- a shorted capacitor of wurtzite Al0.67Sc0.33N (0001) between Al(111) electrodes, 8 cation planes thick, ordered alloy with zigzag chains of the rarer cation, fcc Al strained to fit the film, abrupt single-domain model, with 1/3 N added for each outermost cation at its top interface, at the bottom electrode: LDA on r²SCAN+rVV10 geometries (remark: the same calculation in r2SCAN+rVV10 missed its lab check; an electrode reconstructed; includes any change in the interface's bonding) change in the electron barrier on polarization switching (pointing away from the electrode minus toward it) -0.21 eV
- migration of the Cl atom from a deeper site toward the Si-terminated (111) surface of NiSi2, 2.0 Cl atoms/nm², from its most stable site 2.58 to 5.16 Å deep to that up to 2.58 Å deep: rev-vdW-DF2 + harmonic transition-state theory (remark: not checked against measurements; a whole plane shifted sideways, so it may depend on the slab's size) log10 of the rate constant in s⁻¹ (200 °C) 9.6, log10 of the rate constant in s⁻¹ (300 °C) 10.1, log10 of the rate constant in s⁻¹ (400 °C) 10.6